Calculated properties

Calculations on the Hf_Ti defect (5-fold site) in Ti3SiO8 (Cm, #8) (1 of 9 replaced) with DFT (PBEsol) (remark: doubtful: the cell isn't fully relaxed) yield a ΔE_sub of -0.32 eV. With OFR2, we obtain for the O_N defect (next to 1 Al, 2 Ga and 1 In) in indium gallium aluminum nitride (InGa5Al2N8) (C222, #21) (1 of 16 replaced) (remark: doubtful: it includes the strain energy of another functional's geometry) a ΔE_sub of -0.89 eV. Calculations on Ag substituting for Mg in MgCd2HgSe4 (I-42m) (1 in 4) with PET-OMAD-S (machine-learned potential) yield a ΔE_sub of 2.72 eV. Calculations on the Sc_Zr defect in intermetallic Hf4ZrCu (P4/mmm, #123) (1 of 4 replaced) with DFT (PBEsol) yield a ΔE_sub of 0.04 eV. With DFT (PBEsol), we obtain for the Na_Ru defect in intermetallic RuAl2 (I4/mmm, #139) (1 of 9 replaced) a ΔE_sub of 4.14 eV. With r2SCAN meta-GGA, we obtain for the As_S defect in Cu2ZnSiS2Te2 (Fmm2, #42) (1 of 8 replaced) a ΔE_sub of 1.16 eV. Calculations on Al substituting for Si (next to 1 Fe, 7 Hf and 1 Si) in Hf2FeSi2 (C2/m) (1 in 12) with HSE06 hybrid DFT (remark: doubtful: it includes the strain energy of another functional's geometry) yield a ΔE_sub of 1.14 eV. Calculations on the Br_S defect (site 1 of 8) in hafnium zirconium niobium sulfide (Hf2ZrNbS8) (P3m1, #156) (1 of 32 replaced) with DFT-LDA (remark: doubtful: it includes the strain energy of another functional's geometry) yield a ΔE_sub of -0.03 eV. Calculations on the Cd_Mg defect in intermetallic MgCuIn4 (I4/mcm, #140) (1 of 4 replaced) with SevenNet-l3i5 (machine-learned potential) yield a ΔE_sub of 0.21 eV. With r2SCAN meta-GGA, we obtain for the Cu_Ni defect in titanium nickel boride (Ti2NiB2) (P4/mbm, #127) (1 of 8 replaced) a ΔE_sub of 0.89 eV. Calculations on P substituting for C (site 1 of 8) in Zr3NbSi4C8 (Pm) (1 in 16) with r²SCAN-L (remark: doubtful: it includes the strain energy of another functional's geometry) yield a ΔE_sub of 1.10 eV. With HSE06 hybrid DFT, we obtain for the Ru_Zr defect in ZrGeO4 (zirconium germanate) (C2/c, #15) (1 of 4 replaced) (remark: doubtful: it includes the strain energy of another functional's geometry) a ΔE_sub of 10.20 eV. With DFT (PBEsol), we obtain for the Re_Co defect in α′-CoFe (1 of 16 replaced) a ΔE_sub of 1.08 eV. With r²SCAN+rVV10, we obtain for the Br_Te defect (site 3 of 4) in MgCd5Se2Te4 (P3m1, #156) (1 of 12 replaced) (remark: doubtful: it includes the strain energy of another functional's geometry) a ΔE_sub of 0.51 eV. Calculations on the S_C defect (site 2 of 2) in titanium molybdenum carbide (TiMoC) (R3m, #160) (1 of 8 replaced) with DFT (PBEsol) yield a ΔE_sub of 0.50 eV. Calculations on the Mg_In defect in In2Ga3As4Sb (F222, #22) (1 of 6 replaced) with HSE06 hybrid DFT yield a ΔE_sub of -0.12 eV. With SG4, we obtain for the Ge_Ga defect in ordered In0.75Ga0.25Bi (P-43m, #215) (1 of 4 replaced) (remark: doubtful: it includes the strain energy of another functional's geometry) a ΔE_sub of 0.29 eV. With MACE-MPA-0 (machine-learned potential), we obtain for the Hf_Y defect (site 2 of 2) in YInO3 (yttrium indium oxide) (P63cm, #185) (1 of 6 replaced) (remark: doubtful) a ΔE_sub of -0.14 eV. Calculations on the Bi_Si defect in δ-FeAl3Si2 (Pbcn, #60) (1 of 8 replaced) with BLYP (remark: doubtful: it includes the strain energy of another functional's geometry) yield a ΔE_sub of 1.48 eV. Calculations on the As_Ag defect in alpha′-Ag3In (1 of 24 replaced) with HSE06 hybrid DFT (remark: doubtful) yield a ΔE_sub of 0.53 eV. With DFT (PBEsol), we obtain for the As_S defect (6-fold site) in barium scandium copper sulfide (BaScCuS3) (Cmcm, #63) (1 of 18 replaced) a ΔE_sub of 2.59 eV. With r2SCAN meta-GGA, we obtain for Al substituting for In (10-fold site) in Zn2In3 (P63/mmc) (1 in 18) a ΔE_sub of 0.30 eV. Calculations on Au substituting for Pt (next to 5 Ag and 3 Pt) in Sr2Pt5Ag5 (Pmmm) (1 in 10) with SevenNet-l3i5 (machine-learned potential) yield a ΔE_sub of 0.12 eV. Calculations on the Pb_Cu defect in Cu3AsS4 (P-43m, #215) (1 of 12 replaced) with DFT (PBEsol) yield a ΔE_sub of 1.05 eV.